First-principles data

Ca2AuBi (Fm-3m), -0.75% biaxial strain in the (001) plane by PET-OMat-S (machine-learned potential) (remark: without LO-TO splitting) -> top zone-centre optical mode 168 cm⁻¹
TlGa3Al2Sb6 (#156) by SevenNet-0 (machine-learned potential) (remark: without LO-TO splitting) -> top zone-centre optical mode 279 cm⁻¹
Y3AgO6 (#10), keeping the La3AgO6 lattice by r2SCAN (remark: without LO-TO splitting) -> top zone-centre optical mode 554 cm⁻¹
TaVPd2 (#99) by HSE06 (remark: without LO-TO splitting) -> top zone-centre optical mode 273 cm⁻¹
Ta4W2Mo3 (#164) by EAM (force field) (remark: without LO-TO splitting) -> top zone-centre optical mode 216 cm⁻¹
cubic BaNbO3, pressure: 15 GPa by PBEsol (remark: without LO-TO splitting) -> top zone-centre optical mode 641 cm⁻¹
CdHg2Zn2Se5 (#119), biaxially strained by +2% in the (001) plane by Stillinger-Weber (force field) (remark: without LO-TO splitting) -> top zone-centre optical mode 313 cm⁻¹
NaAgAl2S4 (#82), biaxially strained by -1% in the (001) plane by r2SCAN (remark: without LO-TO splitting) -> top zone-centre optical mode 445 cm⁻¹